With PBEsol, we obtain for Sc substituting for Pt in L12 PtNi3 [Pm-3m] (1 in 8) a substitution energy of -0.98 eV.
Calculations on a tin-on-magnesium substitution (SnMg) in orthorhombic ordered Mg0.5Zn1.5Ga [Immm] (1 out of 6) with BEEF-vdW (remark: doubtful: it includes the strain energy of another functional's geometry) yield a substitution energy of 0.83 eV.